Simulation summary

With ωB97X-D3(BJ), we obtain for the gas-phase protolysis Ni(tmeda)Cl2 + N2H4 → Ni(NH2NH)(tmeda)Cl + HCl (tmeda: tetramethylethylenediamine) a r_H–Cl (new bond in product 2) of 1.28 Å and a Mayer's bond order for the new hydrogen-chlorine bond in the second-listed product of 0.99.